DFT results

r²SCAN+rVV10 gives ScTaO<sub>7</sub>S in P1 an atomic volume of 12 Å³ per atom.
r²SCAN predicts that copper indium silicide (CuIn<sub>3</sub>Si<sub>2</sub>) in P1 has an atomic volume of 22 Å³ per atom.
r²SCAN+rVV10 gives CuCF<sub>6</sub> in P2<sub>1</sub> an atomic volume of 13 Å³ per atom.
r²SCAN+U gives nickel molybdenum oxide (Ni<sub>2</sub>MoO<sub>5</sub>) in P-1 an atomic volume of 12 Å³ per atom.
r²SCAN+rVV10 gives NiAs<sub>2</sub>S<sub>4</sub> in P2<sub>1</sub>/c an atomic volume of 21 Å³ per atom.
HSE06+D3 gives yttrium tantalum fluoride (YTaF<sub>8</sub>) in P-1 an atomic volume of 13 Å³ per atom.
r²SCAN+rVV10 predicts that Te2S in Cm has an atomic volume of 29 Å³ per atom.
r²SCAN predicts that the Fe-Ga-Al compound FeGa<sub>2</sub>Al in P4<sub>2</sub>nm has an atomic volume of 15 Å³ per atom.